Simulation summary

According to DFT-LDA, Ag₃AsSe₄ (P4̄3m) (remark: without LO-TO splitting) has a highest Γ-point phonon frequency of 219 cm^-1.